| crystal | symmetry | case | experiment | functional | result |
|---|---|---|---|---|---|
| SnCoCuAg | Pmm2, no. 25 | - | - | PBEsol | lattice constant a 3.969 Å; lattice constant b 4.007 Å; lattice constant c 7.357 Å; density 9.908 g/cm³; mean distance to the nearest neighbour 2.618 Å; shortest distance from Ag to its first shell of neighbours 2.721 Å |
| SnPd2 | P63/mmc, no. 194 | at p = 10 GPa | SnPd2 (paolovite, Pnma) at ambient pressure: density 11.08 g/cm³ (calculated from cell, X-ray) | PBEsol | lattice constant a 4.431 Å; lattice constant c 5.497 Å; density 11.78 g/cm³; mean distance to the nearest neighbour 2.622 Å; mean distance from the Pd site to its first shell of neighbours 2.838 Å |